{"formula": "W-Pt-Au compound WPtAu", "sg": "I4mm, #107", "case": "at the lattice parameters of WPtNi", "xc": "DFT (r2SCAN)", "phonon contribution to the basal-plane electrical resistivity at room temperature [uOhm cm]": 8.089, "phonon resistivity ρph parallel to c at room temperature [uOhm cm]": 9.644, "dimensionless electron–phonon coupling λel-ph": 0.303, "electron mean free path (EMFP) at room temperature [nm]": 12.58}
{"formula": "GaAl2BSb4", "sg": "Pm", "xc": "DFT (PBEsol)", "heat of formation [eV/atom]": 0.09}
{"formula": "V-Re compound V3Re", "sg": "Fm-3m, #225", "xc": "DFT (LDA)", "volume per atom [Å3/atom]": 12.9}
{"formula": "Ge2SSe", "sg": "I-42d, #122", "xc": "PET-OMat-S (machine-learned potential)", "remark": "doubtful: it relaxed to a cell whose proportions differ from the given one's by over 8%", "wavenumber of the lowest-lying optical phonon at the Brillouin zone centre (negative if imaginary) [1/cm]": -118.5}
{"formula": "Li-Ag-Cu compound LiAgCu", "sg": "Imm2, #44", "xc": "DFT (LDA)", "N(E) within ~0.2 eV of EF [states/eV per atom]": 0.260}
{"formula": "KAg2PO3S", "sg": "Cm, #8", "case": "at the lattice parameters of KNa2PO3S", "xc": "DFT (r2SCAN)", "nearest-neighbor distance averaged over all atoms [Å]": 1.962, "mean bond length between the Ag site and its 3 nearest neighbours [Å]": 2.387}
{"formula": "MoAg8", "sg": "I4/mmm", "xc": "DFT (r2SCAN)", "N(E) within ~0.2 eV of EF [states/eV per atom]": 0.344, "spin polarization P close to the Fermi level [%]": -16.11, "largest local magnetic moment (spin contribution) [μB]": 3.160}
{"formula": "cadmoselite (CdSe)", "case": "at p = 0.5 GPa", "xc": "DFT (r2SCAN)", "a [Å]": 4.329, "cell length c [Å]": 7.063, "calculated density [g/cc]": 5.544, "nearest-neighbor distance averaged over all atoms [Å]": 2.649, "minimum first-shell distance around Se [Å]": 2.649, "longest center-to-vertex distance in the Se coordination polyhedron [Å]": 2.654, "experiment": "CdSe (P63mc) at ambient pressure: a = 6.05 Å, density = 5.66 g/cm³"}